DFT results

crystal  symmetry  theory  result
Ba3Nb2O7  I4/mmm  r²SCAN  rms atomic displacement of barium per Cartesian direction at 298 K 0.080 Å; rms atomic displacement of niobium per Cartesian direction at 298 K 0.057 Å; rms atomic displacement of oxygen per Cartesian direction at 298 K 0.083 Å
AlGeO3  P-31m  r²SCAN  rms atomic displacement of aluminum per Cartesian direction at 298 K 0.062 Å; rms atomic displacement of germanium per Cartesian direction at 298 K 0.056 Å; rms atomic displacement of oxygen per Cartesian direction at 298 K 0.069 Å